Calculated properties

GGA-PBEsol gives Fe3Ir in R-3m a minimum optical phonon frequency ω_min at the Γ point (imaginary modes negative) of 111.7 cm-1. r²SCAN gives hexagonal Ti4ZnGeC2 in P-6m2 a unit cell dimension a of 3.067 Å and a unit-cell parameter c of 13.26 Å. r²SCAN gives In3Se2 in R-3m an atomic volume of 27 Å³ per atom. r²SCAN gives an arsenic substitutional on oxygen in a sheet of GeO (6.25% As doping) a WF of 5.2 eV. MACE-MPA-0 (machine-learned potential) gives an iodine substitutional on selenium (next to 6 Pb) in monoclinic Pb3Sn2S3Se2 in Cm (substituted fraction x = 1/6) a substitution energy E_sub of 0.2 eV. GGA-PBEsol predicts that tetragonal Fe2Pd3Au in P4/mmm has a minimum optical phonon frequency ω_min at the Γ point (imaginary modes negative) of 66.05 cm-1. r²SCAN predicts that a (10-10) film of VMoSi (film thickness ~12 Å, plane indexed on the ordered lattice) has an electronic density of states near the Fermi level (within about 0.2 eV) of 0.685 states/eV per atom. GGA-PBEsol predicts that a neutral N vacancy in Th2NAsO in P3m1 (30-atom cell) (remark: doubtful: the moment doesn't fit the electron count, so bands are partly filled on this k-mesh) has a net spin magnetic moment per cell of 0.891 μ_B and a maximum site-projected spin moment of 0.054 μ_B.